At the hybrid DFT (HSE06) level, Be on Ca's site in CaF2 (space group Fm-3m) (remark: this charge state isn't settled) shows a nearest-neighbor Be-F distance (charge state +3) of 1.54 angstrom, a Be dopant offset from the lattice site at q = +3 of 0.86 angstrom, a nearest-neighbor Be-F distance (charge state +1) of 1.54 angstrom, a Be dopant offset from the lattice site at q = +1 of 0.92 angstrom, a nearest-neighbor Be-F distance (charge state 0) of 1.56 angstrom and a Be dopant offset from the lattice site at q = 0 of 1.04 angstrom.